Computed values

r2SCAN+U run on rhombohedral nickel metasilicate (NiSiO₃) (R3̄, No. 148), temperature: 300 (remark: without scattering by spins) finished: r2SCAN+U Boltzmann-transport lattice thermal conductivity κ_l along the highest-κ direction at room temperature = 24.27 W/(m K), κ_l,avg (300 K, isotopically pure, BTE, r²SCAN+U) = 23.82 W/(m K), κ_ph,a (300 K, r2SCAN+U BTE) = 24.27 W/(m K), r2SCAN+U phonon thermal conductivity in the b direction at room temperature from the Boltzmann transport equation = 24.27 W/(m K), phonon thermal conductivity in the c direction at room temperature from the BTE with r2SCAN+U force constants = 21.37 W/(m K)
r2SCAN+U run on orthorhombic CsCuO (Cmcm, No. 63), temperature: 300 finished: r2SCAN+U Boltzmann-transport lattice thermal conductivity κ_l along the highest-κ direction at room temperature = 2.21 W/(m K), κ_l,avg (300 K, isotopically pure, BTE, r²SCAN+U) = 1.37 W/(m K), r2SCAN+U BTE 4ph share of heat-carrying phonon scattering at room temperature = 19.1 %, thermal-conductivity-weighted median phonon mean free path Λ_50 at room temperature (Boltzmann transport, r2SCAN with Hubbard U) = 5.9 nm, κ_ph,a (300 K, r2SCAN+U BTE) = 1.09 W/(m K), r2SCAN+U phonon thermal conductivity in the b direction at room temperature from the Boltzmann transport equation = 0.78 W/(m K)
r2SCAN+U run on rhombohedral NiGe(BO₃)₂ (R3̄, No. 148), temperature: 300 (remark: without scattering by spins) finished: r2SCAN+U Boltzmann-transport lattice thermal conductivity κ_l along the highest-κ direction at room temperature = 23.60 W/(m K), κ_l,avg (300 K, isotopically pure, BTE, r²SCAN+U) = 22.21 W/(m K), κ_ph,a (300 K, r2SCAN+U BTE) = 23.60 W/(m K), r2SCAN+U phonon thermal conductivity in the b direction at room temperature from the Boltzmann transport equation = 23.60 W/(m K), phonon thermal conductivity in the c direction at room temperature from the BTE with r2SCAN+U force constants = 17.12 W/(m K)
r2SCAN+U run on tetragonal Fe₂PdF₆ (P4₂/mnm, No. 136), temperature: 300, grain: 50 (remark: without scattering by spins) finished: r2SCAN+U Boltzmann-transport lattice thermal conductivity κ_l along the highest-κ direction at room temperature = 7.16 W/(m K), κ_l,avg (300 K, isotopically pure, BTE, r²SCAN+U) = 6.01 W/(m K), κ_ph,a (300 K, r2SCAN+U BTE) = 5.38 W/(m K), r2SCAN+U phonon thermal conductivity in the b direction at room temperature from the Boltzmann transport equation = 5.38 W/(m K), phonon thermal conductivity in the c direction at room temperature from the BTE with r2SCAN+U force constants = 7.16 W/(m K)